{"compound": "NiFeGe₂(010) surface", "space_group": "Pmn2₁, No. 31", "system": "slab thickness = 16.4 Å", "method": "PBEsol", "remark": "doubtful", "surface energy γ [J/m²]": 2.57}